Calculated properties

Within DFT-r2SCAN, an O atom (bonded to 1 Ga and 3 Zn; 2.78 Å from the defect) at interstitial H (charge -1; as H on metal; nearest metals Zn at 1.7 Å, Ga at 1.9 Å, Zn at 2.1 Å, Ga at 2.4 Å and Zn at 2.9 Å) in a-InGaZnO (In:Ga:Zn = 1:3:6) (remark: such values missed their lab check; a learned potential made the glass; usually not the lowest form at this charge; the sign means little, as η is near 1) is found to have a C_Q(¹⁷O) of -3.56 MHz and a η (EFG) of 1.
An O atom (bonded to 3 In and 1 Ga at 1.95 to 2.20 Å) in a-InGaZnO (In:Ga:Zn = 4:1:1) (undefected host, quenched structure no. 5) was studied in LAK on r2SCAN geometries (remark: such values missed their lab check; a learned potential made the glass), where its C_Q(¹⁷O) equals 2.69 MHz.
An O atom (bonded to 1 Ga and 2 Zn; to 2 Ga and 1 Zn without the defect; 1.80 Å from the defect) at an O vacancy with one H 3.8 Å away (charge -1; as H on metal; the missing O was bonded to 2 Ga and 1 Zn; the metals nearest to the vacant site are Zn at 1.7 Å, Ga at 1.8 Å, Zn at 2.1 Å, Zn at 2.4 Å and Zn at 2.8 Å) in amorphous Ga-Zn oxide (Ga:Zn = 1:2) was studied in HSE06 on r2SCAN geometries (remark: such values missed their lab check; a learned potential made the glass; metals trap two of the electrons, and in HSE06 such forms are almost never as stable as charge +1; the sign means little, as η is near 1), where its C_Q(¹⁷O) equals 3.89 MHz.
Within LAK on r2SCAN geometries, an O atom (bonded to 2 In and 1 Zn; 2.82 Å from the defect) at interstitial H (charge -1; as H on metal; nearest metals Zn at 1.7 Å, In at 2.0 Å, Zn at 2.5 Å, In at 3.1 Å and In at 3.3 Å) in amorphous indium-zinc oxide (2:1 In:Zn) (remark: such values missed their lab check; a learned potential made the glass; usually not the lowest form at this charge; includes a lasting rearrangement of the glass) is found to have a C_Q(¹⁷O) of 4.88 MHz.
Within HSE06 on r2SCAN geometries, an O atom (bonded to 4 In; 3.00 Å from the defect) at an O vacancy holding two H (charge +2; as one H on metal and a hydroxyl; the missing O was bonded to 4 In; nearest metals In at 2.1 Å, In at 2.1 Å, In at 2.4 Å, In at 2.6 Å and In at 3.5 Å) in amorphous form of In2O3 (remark: such values missed their lab check; a learned potential made the glass) is found to have a C_Q(¹⁷O) of 1.18 MHz.
Within HSE06 on r2SCAN geometries, an O atom (neighbours Ga at 1.85 Å (which has 4 O), In at 2.08 Å (5 O), In at 2.31 Å (5 O); 2.19 Å from the defect) at an O vacancy (charge +2; the missing O was bonded to 2 In and 2 Ga; nearest metals In at 2.1 Å, Ga at 2.2 Å, In at 2.2 Å, Ga at 2.5 Å and Ga at 3.7 Å) in amorphous In-Ga oxide (In:Ga = 2:1) (remark: such values missed their lab check; a learned potential made the glass) is found to have a C_Q(¹⁷O) of 5.62 MHz and a η (EFG) of 0.69.
An O atom (bonded to 2 In and 1 Ga at 1.93 to 2.17 Å) in amorphous In-Ga oxide (In:Ga = 1:1) (defect-free, quenched sample 7) was studied in r2SCAN with semicore states (remark: such values missed their lab check; a learned potential made the glass), where its C_Q(¹⁷O) equals 6.02 MHz.
An O atom (bonded to 1 In and 2 Ga; 1.95 Å from the defect) at interstitial H (charge +1; as a hydroxyl; nearest metals Ga at 2.4 Å, Ga at 2.6 Å, Ga at 2.9 Å, Ga at 2.9 Å and In at 3.1 Å) in amorphous indium-gallium oxide (1:5 In:Ga) was studied in HSE06 on r2SCAN geometries (remark: such values missed their lab check; a learned potential made the glass; includes a lasting rearrangement of the glass; the sign means little, as η is near 1), where its C_Q(¹⁷O) equals -4.35 MHz.
An O atom (bonded to 2 In and 2 Ga; 3.05 Å from the defect) at interstitial H (charge -1; as a hydroxyl; nearest metals Ga at 2.4 Å, Ga at 2.5 Å, In at 2.6 Å, Ga at 2.8 Å and In at 3.2 Å) in amorphous In-Ga-Zn oxide (In:Ga:Zn = 2:3:1) was studied in DFT-r2SCAN (remark: such values missed their lab check; a learned potential made the glass; the structure isn't a minimum in HSE06; metals trap two of the electrons, and in HSE06 such forms are almost never as stable as charge +1), where its C_Q(¹⁷O) equals 2.27 MHz and its η (EFG) equals 0.23.
An O atom (bonded to 4 Zn; 2.72 Å from the defect) at interstitial H (charge -1; as H on metal; nearest metals Zn at 1.6 Å, Zn at 1.8 Å, Zn at 3.0 Å, Zn at 3.0 Å and Zn at 3.2 Å) in amorphous Ga-Zn oxide (Ga:Zn = 1:5) was studied in DFT-r2SCAN (remark: such values missed their lab check; a learned potential made the glass; usually not the lowest form at this charge), where its C_Q(¹⁷O) equals 1.62 MHz and its η (EFG) equals 0.58.
An O atom (bonded to 2 In and 2 Zn at 1.98 to 2.18 Å) in amorphous indium-zinc oxide (1:5 In:Zn) (undefected host, quenched structure no. 3) was studied in r2SCAN with semicore states (remark: such values missed their lab check; a learned potential made the glass), where its C_Q(¹⁷O) equals -1.07 MHz.
Within HSE06 on r2SCAN geometries, an O atom (neighbours Ga at 1.84 Å (which has 4 O), In at 2.12 Å (5 O), In at 2.16 Å (5 O); 3.27 Å from the defect) at an O vacancy with one H 3.4 Å away (charge -1; as H on metal; the missing O was bonded to 3 In and 1 Ga; the metals nearest to the vacant site are Ga at 1.5 Å, Zn at 1.9 Å, Ga at 2.2 Å, Zn at 3.2 Å and Ga at 3.3 Å) in amorphous form of InGaZnO4 (remark: such values missed their lab check; a learned potential made the glass; metals trap two of the electrons, and in HSE06 such forms are almost never as stable as charge +1) is found to have a C_Q(¹⁷O) of 5.38 MHz and a η (EFG) of 0.31.